Computed values

Q: What does MS2 give for ordered PbS0.5Se0.5 (1 1 0) (P4/mmm, #123) (6.0 Å thick film)?
A: The EA is 2.85 eV.

Task: estimate the PBE result for N3 Ta2 W1 (10-10) (P-62m, #189) (17.9 Å thick film) (remark: doubtful: it includes the strain energy of another functional's geometry).
Answer: E_surf 2.44 J/m^2

Task: estimate the PBEsol result for a neutral Zr-site vacancy (V_Zr) in ordered Hf0.25Zr0.25Ti0.5N (C2/m, #12) (relative to the pure elements, supercell of 32 atoms).
Answer: formation enthalpy 2.75 eV

Task: estimate the PBE result for Mo1 Re1 S8 Ta2 (Cm, #8) (remark: doubtful).
Answer: DOS near EF (about ±0.4 eV) 0.234 states/eV per atom

Q: What does PBEsol give for ordered CdS0.6Se0.4 (1 0 0) (I-4m2, #119) (6.3 Å thick film)?
A: The EA is 4.15 eV.

Task: estimate the PBEsol result for C2 Si1 Ta1 (11-20) (P63mc, #186) (8.0 Å thick film).
Answer: work function Φ 4.02 eV

Task: estimate the PBE result for ordered Sn0.5Ge0.5O2 (1 0 0) (Cmmm, #65) (6.5 Å thick film).
Answer: EA 6.94 eV

Q: What does r²SCAN give for a neutral Ta-site vacancy (V_Ta) in ordered Ta0.5Nb0.5N (Amm2, #38) ((11-20)-oriented, in-plane biaxial strain of +3%, supercell size 32 atoms)?
A: The DOS near EF (about ±0.4 eV) is 0.215 states/eV per atom.

Q: What does LDA (VWN) give for HfTiSiGe (Pmmm)?
A: The DOS near EF (about ±0.4 eV) is 0.577 states/eV per atom.

Q: What does PBE+D3(BJ) give for Mo1 Nb1 S4 (Pmma, #51)?
A: The a is 11.88 Å, the lattice parameter b is 3.231 Å, the c lattice constant is 5.605 Å, the volumetric mass density is 4.896 g/cc, the mean nearest-neighbour distance is 2.417 Å and the mean interlayer d-spacing is 5.938 Å.

Task: estimate the PBE result for ordered Ba0.5Sr0.5Hf0.5Ti0.5O3 (Pmmm, #47).
Answer: maximum zone-centre vibrational frequency of the computational cell 761.3 cm⁻¹ and harmonic mean of the directional hole effective masses 1.268 m₀

Q: What does PBE give for a neutral B-on-Al antisite in AlBAsSb (R3m) (28-atom cell, from the pure elements)?
A: The formation enthalpy is 1.33 eV.

Q: What does LDA give for a free-standing 2D crystal of 2H-VS2 (P63/mmc, #194) (2 layers thick)?
A: The magnetic moment is 0.00 μ_B/atom.

Task: estimate the optB88-vdW result for the (110) surface of PdSe2 (Pa-3) (4.5 Å film).
Answer: ionisation energy 5.21 eV

Q: What does r²SCAN give for P2 W1 (Cmc21, #36) (remark: doubtful: it includes the strain energy of another functional's geometry)?
A: The heat of formation is -0.40 eV per atom.

Q: What does PBE+D3(BJ) give for a free-standing 2D crystal of As2 Se3 (C2/m, #12) (1-layer slab)?
A: The calculated bandgap energy is 0.77 eV.
Measurements on bulk As2 Se3 (amorphous) find an optical gap of 1.8 eV (approximate).

Q: What does SevenNet-0 (machine-learned potential) give for a neutral Mn-site vacancy (V_Mn) in Mn1 Se2 (Pa-3, #205) (24-atom simulation cell, Mn-rich chemical potentials)?
A: The formation enthalpy is 1.04 eV.

Task: estimate the PET-OMat-S+D3(BJ) (machine-learned potential) result for Br3 I3 Mg2 Pb1 (Pm, #6).
Answer: Voigt–Reuss–Hill shear modulus 8.16 GPa, Hill-averaged Young's modulus 21.10 GPa, maximum zone-centre vibrational frequency of the computational cell 290.8 cm⁻¹, alloy formation enthalpy from the R3m parent compounds PbMg2I6 and PbMg2Br6 7.314 meV atom⁻¹ and ν_VRH 0.293

Task: estimate the PBEsol+D3 result for the (110) surface of zinc-blende AlAs (F-43m) (10.1 Å film).
Answer: ionisation energy 5.27 eV
Measurements on AlAs (F-43m) find an ionisation energy of 6 eV.

Task: estimate the PBEsol result for Mo1 O12 Re3 (Im-3m, #229) (remark: doubtful).
Answer: DOS near EF (about ±0.4 eV) 0.168 states/eV per atom

Task: estimate the r²SCAN result for Ge1 Ti1 Y1 (1 0 0) (P4/nmm, #129) (8.0 Å thick film).
Answer: DOS near EF (about ±0.2 eV) 1.241 states/eV per atom

Q: What does LDA give for AuCu3-type YIn3 (1 1 1) (Pm-3m, #221) (5.4 Å thick film) (remark: doubtful: it includes the strain energy of another functional's geometry)?
A: The E_surf is 0.96 J/m^2.

Task: estimate the r²SCAN+SOC result for Ge1 Sb2 Se1 Te3 (R3m, #160) (remark: doubtful: it includes the strain energy of another functional's geometry).
Answer: heat of formation -0.09 eV per atom

Task: estimate the PBE+D3(BJ) result for a neutral Ti vacancy in ZrTiS2Se2 (P-3m1) (24-atom cell).
Answer: average outward movement of the atoms coordinating the defect site 0.049 Å and largest displacement of a host atom 0.104 Å